RPBE//rev-vdW-DF2 run on Ir(MeCp)(cod) adsorbed on Ir(111) precovered with 3.7 NH per nm², 1.61 nm² cell, cod: 1,5-cyclooctadiene (remark: the same calculation in rev-vdW-DF2 missed its lab check on clean surfaces; the layer has a lower arrangement that the search missed; the search may have missed a lower arrangement of the layer; it binds differently on the clean surface) finished: change in adsorption energy from the clean surface (positive if weaker) = -0.09 eV
r2SCAN+rVV10 run on pristine Rh(111), C atom (bonded to 3 H and C; one of 3 alike) of intact adsorbed dicobalt hexacarbonyl tert-butylacetylene, coverage 1.01 per nm² (remark: partly dissociated, with a bond stretched by over 18%; at best metastable, as a reacted form is lower) finished: bond length C-H = 1.09 Å, bond length C-C = 1.54 Å, height above the adsorbate-free surface's top heavy atom = 4.1 Å
r2SCAN ΔSCF on r2SCAN+rVV10 geometries run on clean β-Si3N4(0001) surface, Ta atom (bonded to 5 Cl, and to N of the surface) of intact adsorbed TaCl5, coverage 0.67 per nm² (remark: its lab check passed, but had no case like this; the surface is metastable, as it has a lower form; partly dissociated, with a bond stretched by over 18%; its calibration, in a metal, may not carry over; less sure, as electrons probably drifted into a level that the hole pulls down; less sure for a transition metal in a compound) finished: core-level Ta 4f7/2 binding energy (from the vacuum level of the adsorbate-free surface, calibrated to one measured line) = 32.26 eV
DFT-PBEsol run on bare Mo(110), band of the rock of CH3 bonded to C (mixed with the torsion of CH3 bonded to C; skeletal bend at CH bonded to two C and N; the 8th highest in wavenumber of 8 such; one mode per cell) at the reacting site after the step SiH3(NiPr2) → SiH3* + NiPr2*, 1.1 nm² cell (remark: such values missed their lab check in r2SCAN+rVV10; the product may have lower forms) finished: harmonic wavenumber = 347 cm-1
r2SCAN molecular dynamics run on WS2 (tungsten(IV) sulfide), primary knock-on sulfur atom, 2H polytype, bonded to 3 W, 150-atom cell at 0 K, at r2SCAN+rVV10's lattice, kicked along [0.7 0.3 -1 0.48], 31° from pointing at a bonded neighbour, on a line that passes 0.8 Å from the S atom 4.4 Å ahead finished: greatest kinetic energy of any other atom (after a recoil of 6.91 eV) = 1.4 eV, greatest kinetic energy of any other atom (after a recoil of 11.9 eV) = 2.6 eV, greatest kinetic energy of any other atom (after a recoil of 14.3 eV) = 3.1 eV, greatest kinetic energy of any other atom (after a recoil of 17.2 eV) = 3.7 eV, greatest kinetic energy of any other atom (after a recoil of 20.6 eV) = 4.4 eV, greatest kinetic energy of any other atom (after a recoil of 24.8 eV) = 5.5 eV
DFT-r2SCAN run on ZrSi2 (zirconium disilicide) (space group Cmcm), Cl_i, most stable site, Cl takes a site of Si and pushes that atom out, Cl next to 2 Zr and 7 Si, host Si displaced off the lattice sites finished: shortest Cl-Zr distance = 2.44 Å, shortest Cl-Si distance = 2.59 Å, distance of Cl from the nearest ideal Si site (a vacated one) = 0.61 Å
HISS run on N on Si's site with added H near the interface of nitrided SiO2 on Si(001), 4.2 Å into the Si from interface 1 (remark: one site in one model; not checked against measurements) finished: binding energy (positive if bound) relative to a free H atom (charge 0 before and after) = 3.26 eV, binding energy (positive if bound) relative to a free H atom (Fermi level at the VBM of Si) = 3.21 eV, binding energy (positive if bound) relative to a free H atom (Fermi level at mid-gap of Si) = 3.26 eV, binding energy (positive if bound) relative to a free H atom (Fermi level at the CBM of Si) = 3.10 eV
DFT-r2SCAN run on non-crystalline Ga2O3, O atom (bonded to 3 Ga; 3.05 Å from the defect) at an O vacancy with one H 3.0 Å away (charge -1; as H on metal; the missing O was bonded to 3 Ga; the metals nearest to the vacant site are Ga at 1.0 Å, Ga at 1.8 Å, Ga at 2.5 Å, Ga at 3.0 Å and Ga at 3.2 Å) (remark: such values missed their lab check; a learned potential made the glass; metals trap two of the electrons; includes a lasting rearrangement of the glass) finished: quadrupole coupling C_Q of ¹⁷O = 5.97 MHz, field-gradient asymmetry η = 0.18
DFT-r2SCAN run on ordered Hf0.5Zr0.5O2 (space group Pc), F_O–La_Hf center, polar orthorhombic phase, Hf and Zr in alternate (001) planes, charge 0, on the O site with 2 Hf at 2.04 to 2.13 Å and 1 Zr at 2.17 Å finished: Bader charge of O (one atom 2.2 Å from the defect's centre) = -1.35 e, Bader charge of O (one atom 2.3 Å from the defect's centre) = -1.31 e, Bader charge of O (one atom 2.5 Å from the defect's centre) = -1.31 e, Bader charge of O (one atom 2.7 Å from the defect's centre) = -1.33 e, Bader charge of Zr (one atom 2.8 Å from the defect's centre) = 2.67 e, Bader charge of O (one atom 2.9 Å from the defect's centre) = -1.33 e
DFT-r2SCAN run on Zn-doped AlAs (F-43m, 3.4×10²⁰ cm⁻³, 1.56% of Al sites substituted), periodic array of neutral dopants, at the undoped r2SCAN lattice (remark: not checked against measurements) finished: mean linear lattice strain if the cell were freed = -0.004 %, linear lattice strain per dopant density = -0.12 Å³, theoretical change in the band gap from the dopants' lattice strain alone = 0.000 eV
rev-vdW-DF2 run on supported Mo_4 cluster on bare m-ZrO2(-111), lowest form found, unreacted with the surface (remark: the same calculation in r2SCAN+rVV10 missed its lab check) finished: energy per atom relative to the bulk metal = 2.44 eV, binding energy per atom against free atoms (positive if bound) = 4.32 eV, energy to split into adsorbed clusters of 2 and 2 atoms = 2.84 eV
DFT-HSE06 run on α-quartz SiO2 (space group P3221), Mg on Si's site next to a vacancy of O, net spin 0 μB at charge +2 and 1 μB at charge +1, in a metastable form at charge +1 (remark: it has rearranged away from the named sites; an unsure charge correction) finished: mass-weighted displacement ΔQ between the charge states (+2/+1) = 9.01 amu^½ Å, largest displacement of an atom between the charge states (+2/+1) = 1.06 Å
PBE0-D3(BJ)/SMD//B3LYP-D4 with 12 explicit outer waters run on the aqueous half-reaction [Ru(NH3)3(H2O)4]⁴⁺ + e⁻ ⇌ [Ru(NH3)3(H2O)3]³⁺ + H2O (remark: the method's mean absolute error on like measurements is 0.19 V) finished: standard reduction potential vs SHE = 2.32 V
DFT-r2SCAN run on amorphous oxide of Ga and Zn in the atomic ratio 5:1, Ga atom (with a share of the trapped electrons; neighbours O at 1.84, 1.87 and 1.98 Å; nearest metal Ga at 2.43 Å; 1.54 Å from the defect) at an O vacancy holding one H (charge -1; as H on metal; the missing O was bonded to 3 Ga; nearest metals Ga at 1.5 Å, Ga at 1.5 Å, Ga at 1.8 Å, Ga at 3.3 Å and Ga at 3.5 Å) (remark: a learned potential made the glass; metals trap two of the electrons) finished: gain of s electrons in the atom's sphere (relative to the same atom without the defect) = 0.11
PBEsol on rescaled r2SCAN geometries (VASP) run on SiC (carborundum) (space group F-43m), Cu interstitial at the (111) ISF, charge +1, relative to its lowest site in the bulk on the polar fault's lower-energy side (remark: not checked against measurements; uncertain by about 0.01 eV from the potential step across the fault) finished: site energy (1.6 Å from the fault's middle towards the cation face, beside 3 C) = 0.366 eV, site energy (4.1 Å from the fault's middle towards the cation face, beside 4 C) = 0.021 eV
transition-state theory on r2SCAN+rVV10 run on GaN(10-10) surface without adsorbates, reaction PH3(g) → PH2* + H* (dissociative adsorption; PH2 goes to the Ga atom and H to the N atom) at two bonded surface atoms (bare Ga and bare N), 1.32 nm² cell (remark: this method missed its lab check on barriers) finished: log10 of the rate of crossing the barrier in s⁻¹ (from the gas at 1 Torr, per free site, 700 °C) = 3.6, log10 of the rate of crossing the barrier in s⁻¹ (from the gas at 1 Torr, per free site, 900 °C) = 3.6, log10 of the rate of crossing the barrier in s⁻¹ (from the gas at 1 Torr, per free site, 1100 °C) = 3.6, log10 of the rate constant of crossing the barrier in s⁻¹ (from the adsorbed state, 700 °C) = 9.2, log10 of the rate constant of crossing the barrier in s⁻¹ (from the adsorbed state, 900 °C) = 9.9, log10 of the rate constant of crossing the barrier in s⁻¹ (from the adsorbed state, 1100 °C) = 10.4
DFT-HSE06 run on monoclinic hafnium(IV) oxide, Sr_Hf–W_Hf center, charge +1, spin 1/2, about C1 symmetry, nucleus: W with 7 O at 1.80 to 2.24 Å, part of the defect, 3.87 Å from the atom with the most spin (remark: this charge is never the stable one) finished: net spin on the atom (in its Voronoi cell) = -0.001 electrons, net d spin on the atom (in its PAW sphere) = -0.001 electrons
ωB97M-V/SMD//B3LYP-D4 run on the transition state in the aqueous cleavage of the Al-N bond of Al(OH)2(H2O)-NHAl(OH)2(H2O) (a cluster model of AlN) by water, 3 further explicit waters, in pure water, hydrolysis; at this point: Al-N breaks finished: Al-N Wiberg bond order (bond to the leaving group) = 0.13
r2SCAN+rVV10 run on bare, unpassivated NiSi(010) (space group No. 62, Pnma setting, b shortest), surface Si atom (bonded to 4 Ni and Si, and to N of the adsorbate; level with the adsorbate-free surface's top heavy atom) beside intact adsorbed SiH3(NMe2), coverage 0.89 per nm² (remark: the thin slab distorts; the surface is metastable, as it has a lower form) finished: shortest bond length Si-Ni = 2.30 Å, longest bond length Si-Ni = 2.61 Å, bond length Si-Si = 2.45 Å, bond length Si-N (to the adsorbate) = 1.95 Å
DFT-HSE06 run on h-boron nitride, N_B–V_B center, at the measured lattice, charge +1, spin 1, about C2v symmetry, nucleus: N with 1 N at 1.39 Å and 2 B at 1.47 to 1.48 Å, 1.39 Å from the atom with the most spin, mean of 2 alike finished: isotropic ¹⁴N hyperfine coupling a = -0.41 MHz, axial ¹⁴N hyperfine coupling b (A∥ = a + 2b) = 2.66 MHz, quadrupole coupling eQVzz/h of ¹⁴N = 3.81 MHz, field-gradient asymmetry η = 0.26, net spin on the atom (in its Voronoi cell) = 0.093 electrons, net p spin on the atom (in its PAW sphere) = 0.050 electrons
LAK on r2SCAN geometries run on a-In–Ga–Zn–O with cation ratio In:Ga:Zn = 5:1:3, In atom (neighbours O at 2.14, 2.14, 2.14, 2.26, 2.33 and 2.45 Å; nearest metal Zn at 3.06 Å; 2.08 Å from the defect) at an O vacancy (charge +2; the missing O was bonded to 2 In and 2 Zn; nearest metals In at 2.1 Å, Zn at 2.4 Å, In at 2.5 Å, Zn at 2.7 Å and Zn at 2.9 Å) (remark: such values missed their lab check, which had only other elements; a learned potential made the glass; includes a lasting rearrangement of the glass) finished: quadrupole coupling C_Q of ¹¹⁵In = -221 MHz, field-gradient asymmetry η = 0.61
harmonic transition-state theory on rev-vdW-DF2 run on reaction RuF5* → RuF4* + F* on Al-terminated RuAl(100) precovered with 4.7 C2H5 per nm², 1.07 nm² cell (remark: this method missed its lab check on clean surfaces' barriers; the layer rearranges into a higher form than its reference, and a lower one may exist; may be too fast, as any rise to the separated fragments isn't counted) finished: log10 of the reaction probability per collision from the gas (300 °C, if the layer doesn't block it) = 0.0
r2SCAN on HSE06 geometries run on α-aluminum(III) oxide (space group R-3c), Si_Al–O_i center, charge 0, spin 1/2, about C1 symmetry, nucleus: Si with 6 O at 1.70 to 1.95 Å, part of the defect, 3.72 Å from the atom with the most spin (remark: this charge is never the stable one; the isotropic part lacks core polarization) finished: isotropic ²⁹Si hyperfine coupling a = -17.1 MHz, axial ²⁹Si hyperfine coupling b (A∥ = a + 2b) = -1.33 MHz
DFT-HSE06 run on Al7BN8 (space group Cm), interstitial Ag, an ordered alloy (remark: a lower state may be missing; less sure for a partly filled d or f shell; the host's gap may be too narrow; this method missed its lab check) finished: transition level above valence band (+1/0) = 3.54 eV, transition level below conduction band (+1/0) = 1.51 eV, transition level above valence band (0/-1) = 3.94 eV, transition level below conduction band (0/-1) = 1.11 eV